DFT results

At the r2SCAN level, SrGeP2O8 in C2/m (+1.2% biaxial strain in the (001) plane) shows a strong-absorption edge at α = 10 × 10⁴ cm⁻¹ of 6.207 eV, a R(589 nm) of 6.583 %, a 589 nm refractive index of 1.690, an Im(ñ) at 589 nm of 0.000, a 193 nm refractive index of 1.940 and an Im(ñ) at 193 nm of 0.204.
According to DD-RSH-CAM, 2H-WTe2 in P63/mmc (at 4 GPa) has a strong-absorption edge at α = 10 × 10⁴ cm⁻¹ of 1.702 eV, a R(589 nm) of 43.06 %, a 589 nm refractive index of 4.502, an Im(ñ) at 589 nm of 1.165, a 193 nm refractive index of 1.593 and an Im(ñ) at 193 nm of 2.558.
At the GW (G0W0 from r2SCAN) level, Cu1 Nb1 O3 in P2_1/c ((001) biaxial strain, ε = +2%) shows a strong-absorption edge at α = 10 × 10⁴ cm⁻¹ of 1.852 eV, a R(589 nm) of 33.79 %, a 589 nm refractive index of 3.498, an Im(ñ) at 589 nm of 0.950, a 193 nm refractive index of 2.212 and an Im(ñ) at 193 nm of 1.471.
According to HSE06, Cl6 Mn1 Ti1 in R-3 has a strong-absorption edge at α = 10 × 10⁴ cm⁻¹ of 3.018 eV, a R(589 nm) of 14.58 %, a 589 nm refractive index of 2.235, an Im(ñ) at 589 nm of 0.000, a 193 nm refractive index of 1.800 and an Im(ñ) at 193 nm of 0.745.